Simulation summary

Crystal & Space group & Case & Functional & Mean nearest-neighbour distance [Å] & z$_{max}$ − z$_{min}$ of the slab's atomic positions [Å] & Minimum nearest-neighbour distance [Å] \\
\hline
ordered Sc$_{0.6}$Al$_{0.4}$N & Immm & (001)-oriented surface, 15.2 Å film & GGA-PBEsol & 2.070 & 13.50 & 1.958 \\
ZrCS & C2/m & (010)-oriented surface, 7.2 Å film & GGA-PBE & 1.931 & 6.101 & 1.302 \\
D022 VNi$_3$ & I4/mmm & (100)-oriented surface, 5.3 Å film & GGA-PBE & 2.440 & 3.428 & 2.434 \\
hexagonal zinc monoselenide & - & (10$\bar{1}$0)-oriented surface, 6.9 Å film & r²SCAN & 2.375 & 5.045 & 2.333 \\